Computed values

Formula & Symmetry & Case & Theory & Remark & Result \\
\hline
tetragonal SnMgRb$_2$Te$_4$ & #121 & - & HSE & - & hole effective mass (harmonic mean over directions) 0.716 m_e \\
lithiotantite (Ta$_3$LiO$_8$) & - & - & r2SCAN+rVV10 & doubtful & hole effective mass (harmonic mean over directions) 2.146 m_e \\
tetragonal NaK$_2$SbO$_4$ & #82 & - & LDA & doubtful & hole effective mass (harmonic mean over directions) 8.030 m_e \\
orthorhombic BiMgSr$_2$P & #36 & - & LDA & - & hole effective mass (harmonic mean over directions) 0.183 m_e \\
triclinic ordered AuInTe$_{0.75}$Se$_{1.25}$ & #1 & - & GGA-PBEsol & - & hole effective mass (harmonic mean over directions) 0.469 m_e; mixing energy relative to AuInTe$_2$ and AuInSe$_2$ in the I$\bar{4}$2m structure 1.811 meV/atom \\
monoclinic In$_2$ScCu$_3$O$_6$ & #12 & - & r²SCAN & doubtful & hole effective mass (harmonic mean over directions) 2.910 m_e \\
Lu2CCl2 & R-3m & sheet, 1 layer & PBEsol+D3(BJ) & - & hole effective mass (harmonic mean over directions) 0.673 m_e \\
tetragonal Ba$_8$Sb$_3$AsH$_4$ & #107 & - & GGA-PBEsol & - & hole effective mass (harmonic mean over directions) 0.284 m_e; mixing energy relative to Ba$_2$SbH and Ba$_2$AsH in the P4/nmm structure 5.286 meV/atom \\
tetragonal AgBSe$_2$ & #122 & - & GGA-PBEsol & doubtful & hole effective mass (harmonic mean over directions) 0.324 m_e \\
tetragonal Li$_2$MgSiS$_4$ & #121 & - & LDA & - & hole effective mass (harmonic mean over directions) 1.427 m_e \\
monoclinic Cd$_3$PbS$_4$ & #8 & - & N12 & - & hole effective mass (harmonic mean over directions) 0.989 m_e; polycrystalline shear modulus in the Voigt-Reuss-Hill approximation 11.28 GPa; polycrystalline Young's modulus (Hill) 30.51 GPa; Voigt-Reuss-Hill Poisson ratio ν$_{VRH}$ 0.352; longitudinal sound velocity v$_l$ (polycrystalline) 3.026 km/s; isotropic aggregate V$_S$ 1.445 km/s \\
monoclinic BiScBa$_2$O$_2$Te$_3$ & #8 & - & GGA-PBEsol & doubtful & hole effective mass (harmonic mean over directions) 0.960 m_e \\
monoclinic ordered Sn$_{0.4}$Ge$_{0.6}$Se$_{0.8}$Te$_{0.2}$ & #8 & - & r²SCAN & doubtful & hole effective mass (harmonic mean over directions) 0.350 m_e \\
Tl2HfCl4I2 & C2/m & - & GGA-PBEsol & - & hole effective mass (harmonic mean over directions) 0.627 m_e; polycrystalline shear modulus in the Voigt-Reuss-Hill approximation 5.21 GPa; polycrystalline Young's modulus (Hill) 13.90 GPa; highest phonon frequency at q = 0 for the cell used in the calculation 314.6 cm^-1; Voigt-Reuss-Hill Poisson ratio ν$_{VRH}$ 0.333; longitudinal sound velocity v$_l$ (polycrystalline) 1.892 km/s \\
orthorhombic WSSe & #51 & two-dimensional crystal, number of layers: 4 & rVV10 & - & hole effective mass (harmonic mean over directions) 0.790 m_e \\
monoclinic LaK$_3$F$_6$ & #12 & - & r²SCAN & doubtful & hole effective mass (harmonic mean over directions) 5.315 m_e \\
tetragonal Ga$_4$GeSb$_2$Te & #121 & - & r²SCAN & - & hole effective mass (harmonic mean over directions) 0.074 m_e \\
monoclinic Bi$_4$ScSbTe$_9$ & #8 & - & LDA & - & hole effective mass (harmonic mean over directions) 0.314 m_e \\
monoclinic Mo$_2$WSTe$_3$Se$_2$ & #8 & - & r2SCAN+rVV10 & - & hole effective mass (harmonic mean over directions) 1.197 m_e; mixing energy relative to WMo$_2$SSe$_5$ and WMo$_2$STe$_5$ in the Cm structure 8.001 meV/atom \\
InAl4N5 & I-4 & - & PBEsol+D3 & doubtful & hole effective mass (harmonic mean over directions) 0.622 m_e \\
tetragonal AuAgRb$_2$H$_6$ & #139 & - & LDA & - & hole effective mass (harmonic mean over directions) 0.398 m_e \\
monoclinic Ge$_2$SnCl$_4$F$_4$ & #12 & - & r2SCAN+rVV10 & - & hole effective mass (harmonic mean over directions) 0.756 m_e; mixing energy relative to Ge$_2$SnF$_8$ and Ge$_2$SnCl$_8$ in the C2/m structure 7.085 meV/atom \\
SrPbZn2O2S2 & P3m1 & - & rev-vdW-DF2 & doubtful & hole effective mass (harmonic mean over directions) 1.408 m_e \\
monoclinic ordered Na$_{0.5}$Li$_{0.5}$B$_6$C & #6 & - & MN15-L & - & hole effective mass (harmonic mean over directions) 0.433 m_e \\